DFT results

compound  space group  case  theory  remark  theoretical band gap [eV]
Si₃Te₄  C2/m  -  LDA  -  0.00
bismuth indate  Pnma  (001)-oriented surface, 8.4 Å thick layer  HSE  -  3.54
SrPt₂ZnGe  -  thin film exposing the (100) face, ca. 9 Å thick, in the ordered crystal's own setting  HSE12s  -  0.00
Hf₂ZnSi  P2₁/m  -  HSE  -  0.00
LaAuCu₂  R3m  -  HSE  -  0.00
Zr4AuAs  P4/mcc  (101) surface, 4.2 Å film  HSE12s+SOC  -  0.00
CrAl  P4/nmm  -  HSEsol  -  0.00
Cs2SiH6  P-3m1  (11-20) surface, 8.6 Å film  PBEsol+D3  -  1.82
Zr₃Pd₄As₄  I4̄2m  -  HISS  -  0.79
Hf₂TaS₄Se₂  C2/m  atomically thin sheet, layer count 2  HSE06+D3(BJ)  -  0.00
Ag₂In₃Sn₂  C2/m  -  r2SCAN+SOC  -  0.00
V6W5Mo  Immm  (001) surface, 6.4 Å film  HSE  -  0.00
LaFe₂AsN  Cmcm  -  HSE  -  0.00
InAl₃N₂P₂  P3m1  (112̄0)-oriented surface, 3.5 Å thick layer  HSEsol  -  2.59
V₂TiMoO₈  Immm  -  HSE  doubtful  0.58
InGaWO₆  P4̄2₁m  (100)-oriented surface, 9.4 Å thick layer  HISS+SOC  -  3.88
HfAu2Al  P63/mmc  (10-10) surface, 3.8 Å film  WC  -  0.00
MgSc₂Sn₂  P4/mbm  (100)-oriented surface, 7.4 Å thick layer  HSE  -  0.00
TaV₂Ni  Ama2  -  r²SCAN  -  0.00
K₃Na₃Bi₂  P3m1  (112̄0)-oriented surface, 5.6 Å thick layer  HSE  -  0.65
Ca₂YAu₂AgIn₃  Amm2  -  r2SCAN+SOC  -  0.00
NiAg₈  I4/mmm  -  HSE  -  0.00
CsRbCaCl4  I4mm  (100) surface, 5.3 Å film  HSE  -  6.08
Zr₂MoGe₆  C222  (001)-oriented surface, 6.9 Å thick layer  HSE  -  0.00